Calculated properties

Ag3Sn [Pm-3m], on the lattice of Pt3Sn; DFT (PBEsol); minimum optical phonon frequency ω$_{min}$ at the Γ point (imaginary modes negative) 125.1 1/cm
rocksalt ZrN [No. 225], ε$_{biax}$ = +1.5% in the (110) plane; vdW-DF; minimum optical phonon frequency ω$_{min}$ at the Γ point (imaginary modes negative) 420.8 1/cm
L12 YIn$_3$; DFT (PBE); minimum optical phonon frequency ω$_{min}$ at the Γ point (imaginary modes negative) 89.27 1/cm
ordered InSe$_{0.5}$S$_{0.5}$, atomically thin sheet; DFT (PBE); minimum optical phonon frequency ω$_{min}$ at the Γ point (imaginary modes negative) 39.50 1/cm
InGa3Te2Se2 [P3m1], -1% uniaxial strain along [0001]; PBE+D3(BJ); minimum optical phonon frequency ω$_{min}$ at the Γ point (imaginary modes negative) 21.79 1/cm
tetragonal Ge1 Hf1 O8 Si2 [No. 119]; DFT (PBE); minimum optical phonon frequency ω$_{min}$ at the Γ point (imaginary modes negative) -83.10 1/cm
tetragonal Br2 F1 Li1 [No. 123]; DFT (PBEsol); minimum optical phonon frequency ω$_{min}$ at the Γ point (imaginary modes negative) -247.8 1/cm
cubic TiSi$_2$ (titanium silicide) [No. 225]; DFT (PBEsol); minimum optical phonon frequency ω$_{min}$ at the Γ point (imaginary modes negative) 187.9 1/cm
rhombohedral Al1 As1 B1 Sb1 [No. 160]; PET-OMAD-S (machine-learned potential); minimum optical phonon frequency ω$_{min}$ at the Γ point (imaginary modes negative) 73.89 1/cm
rhombohedral ordered Sc$_{0.5}$In$_{0.5}$N [No. 166], uniaxially strained by +3% along [0001]; r2SCAN meta-GGA; minimum optical phonon frequency ω$_{min}$ at the Γ point (imaginary modes negative) 123.3 1/cm; average electronic part of the relative permittivity 8.255; long-wavelength index of refraction (isotropic average) 2.873
pyrite-type RuS$_2$, under 6 GPa; PET-OMAD-S+D3(BJ) (machine-learned potential); minimum optical phonon frequency ω$_{min}$ at the Γ point (imaginary modes negative) 185.2 1/cm
SrAl2Ga2 [P-3m1]; DFT (PBE); minimum optical phonon frequency ω$_{min}$ at the Γ point (imaginary modes negative) 95.74 1/cm